rev-vdW-DF2 gives the surface dissociation step CH$_2$N* + * → HCN* + H* on Ni/Si-terminated NiSi(111) (remark: this method missed its lab check) an activation energy (E$_a$) relative to the adsorbed reactant state of 1.41 eV. harmonic transition-state theory on RPBE//rev-vdW-DF2 predicts that the reaction SiCl2I* → SiCl2* + I* on Si-terminated TaSi2(10-12) has a base-10 logarithm of the forward reaction rate constant in s⁻¹ at 200 °C of 11.5, a base-10 logarithm of the forward reaction rate constant in s⁻¹ at 300 °C of 11.7 and a base-10 logarithm of the forward reaction rate constant in s⁻¹ at 400 °C of 11.9. rev-vdW-DF2 on r2SCAN+rVV10 geometries predicts that one Pb atom on free-standing monolayer 1H-WSe2 with one Se vacancy in the upper face (remark: not checked against measurements) has an out-of-plane diffusion barrier across the sheet from the top side, from the landing site of 6.99 eV and a through-layer migration barrier for an atom landing on the lower face, relative to its landing site of 5.03 eV. PBEsol ΔSCF on r2SCAN geometries predicts that a C interstitial (C$_{i}$) in monoclinic ZrO$_2$ (charge +2, atom: Zr with 7 O at 2.03 to 2.28 Å and 1 C at 2.64 Å, 2.6 Å from the defect) (remark: such values missed their lab check, which had only other elements) has a ΔBE(Zr 3d) vs. defect-free bulk of 0.61 eV. PW6B95-D3(BJ)//ωB97X-D3(BJ) predicts that the gas-phase reaction CoCp(CO) + Si(CH3)(OSiH3)3 → Co(Si(OSiH3)3)(CH3)Cp(CO) (second reactant: a molecular model of a methyl; surface modeled: a low-k organosilicate) (remark: not checked against measurements; another of the model's groups binds in the highest saddle, which may lie too low) has a ΔH‡ (298 K, singlet path, vs. separated reactants) of 55.3 kJ mol⁻¹. r2SCAN gives interfacial Si at coincident W(001)/TiN(001) (substituting on the most open W site, one solute atom per 0.80 nm², matched at 8:9 surface cells, rotated by 45°, TiN strained by -0.2% and -0.2%) (remark: not checked against measurements; an idealized interface, with no sites tried inside the TiN) a ΔE$_{seg}$ (bulk W substitutional reference, negative = exothermic segregation) of -0.41 eV. r2SCAN gives layered hexagonal (held flat) AlN with In on 16.7% of the cation sites, with the dopants confined to every second basal plane (stress-free, Al40In8N48 cell) (remark: not checked against measurements) an energy above the wurtzite phase of 343.5 meV per formula unit. LC-ωPBE-D3(BJ)/SMD//B3LYP-D4 gives the aqueous cleavage of the Ta-O bond of TaO(OH)2-OTaO(OH)2 (a cluster model of Ta2O5) by acid hydrolysis with H3O⁺ (1 further explicit water, etchant at 1 mol/L, hydrolysis) (remark: this method missed its lab check; includes the metal's uptake of water; the metal may hold too few waters; with so few waters the separated reactants lie too high, so the etchant seems too reactive; forms with a further bridge, which can be much lower, were left out) a relative Gibbs energy of the pre-reactive complex (25 °C, separated reactants as zero) of -59.3 kJ mol⁻¹ and a Gibbs free energy change from the separated reactants to the product complex at 25 °C of 0.6 kJ mol⁻¹.